Calculated properties

compound, space group, case, theory, result, expt.
α-zirconium molybdate, -, -, G0W0 from r2SCAN, computed band gap by G0W0 5.18 eV, -
VTeS, "R3m, No. 160", -, r2SCAN+rVV10, volume 21 Å³/atom, -
Cu2Sn, P4/nmm, -, r²SCAN, density 8.67 g/cm³; cohesive energy 3.64 eV/atom; states at Fermi level 0.32 per eV per atom, -
LiIn(CO3)2, "R-3, No. 148", (10-17)-oriented surface, r²SCAN, surface energy 0.5 J/m2, -
TlHf5N4, "R-3m, No. 166", -, r²SCAN, density 13.98 g/cm³; energy above competing phases 64 meV/atom; cohesive energy 6.81 eV/atom; states at Fermi level 0.36 per eV per atom, -
Al4SiO8, C2/m, -, GGA-PBEsol, density 3.52 g/cm³; energy above competing phases 53 meV/atom, "Al4SiO8 (2:1 mullite, Pbam): density 3.125 g/cm³ (298 K, X-ray diffraction)"
Rb3Mo2Cl9, "P6_3/mmc, No. 194", (10-10)-oriented surface, the study of adsorption in HSE06+D4 (starting from r2SCAN's structures), adsorption energy of CO by HSE06+D4 -0.19 eV, -
ε-AuSn2, -, -, r²SCAN, surface energy of the lowest termination of the easiest face 0.50 J/m²; work function of the lowest termination of the easiest face 4.35 eV, -
TiSn2O6, "P4_2/mnm, No. 136", -, HSE, computed least direct gap 3.54 eV, -
LiBiSi2O6, "C2/c, No. 15", -, "the study of doping limits (r2SCAN, against HSE06's band edges)", n-type doping limit below the conduction-band bottom 1.53 eV; p-type doping limit above the valence-band top 1.20 eV, -
Nb4N5, I4/m, interstitial P, r²SCAN, change of the cell's net moment with one P atom added 0.00 μB, -
ErMn2O5, "Pbam, No. 55", -, r²SCAN, energy of a vacancy of O in a face 3.02 eV, -